Pt3LaB (Imma, #74) by DFT (r2SCAN) => reflectance (λ = 450 nm) 51 %, reflectance (λ = 550 nm) 48 %, reflectance (λ = 633 nm) 52 %, reflectance (λ = 650 nm) 52 %
AgLaBaO3 (P2_1/m, #11) by DFT (r2SCAN) => hole effective mass along the b axis 2.4 mₑ, hole eff. mass (6° from a) 3.0 mₑ, hole effective mass at 6 degrees from the direction perpendicular to the ab plane 3.7 mₑ